First-principles data

crystal; symmetry; method; coherence length without defects [nm]; product of λ and the phonons' mean square energy in r2SCAN, with any correction for spin-orbit coupling [meV²]; logarithmic mean energy of the phonons that couple in r2SCAN, with any correction for spin-orbit coupling [meV]
Ta8Os; I4/mmm; Eliashberg theory (on r2SCAN's linear response, with PBEsol's spin-orbit correction); 151.6; 151; 13.6